Computed values

With r2SCAN, we obtain for a neutral vanadium antisite on the Br site (next to 3 V) in a sheet of CdV<sub>2</sub>Br<sub>6</sub> (periodic cell with 27 atoms) (remark: not the ground state; doubtful) a net spin moment of the cell of 12 μB and a largest spin moment on one atom of 2.752 μB.
With PBEsol, we obtain for Mo substituting for Mg in antifluorite Mg2Ge [Fm-3m] (1 in 32) (remark: doubtful: the moment doesn't fit the electron count, so bands are partly filled on this k-mesh) a net spin moment of the cell of 2.309 μB and a largest spin moment on one atom of 1.165 μB.
Calculations on P<sub>Te</sub> (site 1 of 2) in ordered CdSe<sub>0.6</sub>Te<sub>0.4</sub> [Cm, #8] (1 out of 6) with TASK (remark: doubtful) yield a net spin moment of the cell of 0.472 μB and a largest spin moment on one atom of 0.047 μB.
With LDA+U, we obtain for Cl substituting for O (site 6 of 6) in BaV3O8 [P21/m] (6.25% Cl) a net spin moment of the cell of 3 μB and a largest spin moment on one atom of 1.003 μB.
Calculations on Bi substituting for Te in Be2SeTe [I-42d] (1 in 16) with LDA (remark: doubtful: the moment doesn't fit the electron count, so bands are partly filled on this k-mesh) yield a net spin moment of the cell of 0.730 μB and a largest spin moment on one atom of 0.176 μB.
With HISS, we obtain for V<sub>Cu</sub><sup>0</sup> in cubic Rh<sub>2</sub>CuO<sub>4</sub> (periodic cell with 28 atoms) a net spin moment of the cell of 5 μB and a largest spin moment on one atom of 0.832 μB.
With r²SCAN+D3(BJ)-ATM, we obtain for a neutral Br vacancy (1-fold site) in VS2N3Br2 [P-1] (32-atom cell) a net spin moment of the cell of 1 μB and a largest spin moment on one atom of 0.895 μB.
Calculations on Co<sub>Cr</sub> in WCrN<sub>2</sub> [Cm, #8] (1 out of 8) with HSE12s yield a net spin moment of the cell of 0.998 μB and a largest spin moment on one atom of 3.124 μB.
Calculations on Mo substituting for Ge in α-quartz GeO2 [P3121] (1 in 9) with PBEsol yield a net spin moment of the cell of 1.926 μB.
Calculations on Ga<sub>P</sub><sup>0</sup> (next to 2 Ga and 2 In) in ordered In<sub>0.75</sub>Ga<sub>0.25</sub>P<sub>0.375</sub>As<sub>0.625</sub> [P1, #1] (periodic cell with 32 atoms) with PBEsol (remark: doubtful) yield a net spin moment of the cell of 0.304 μB and a largest spin moment on one atom of 0.032 μB.
Calculations on P substituting for Se (site 2 of 5) in Ga4Al4Te3Se5 [P3m1] (1 in 20) with rVV10 (remark: doubtful: the moment doesn't fit the electron count, so bands are partly filled on this k-mesh) yield a net spin moment of the cell of 0.556 μB and a largest spin moment on one atom of 0.078 μB.
With LDA+U, we obtain for a neutral Ti-on-Pb antisite (site 1 of 3) in Pb3Hf2TiO9 [P3m1] (30-atom cell) a net spin moment of the cell of 2 μB and a largest spin moment on one atom of 1.140 μB.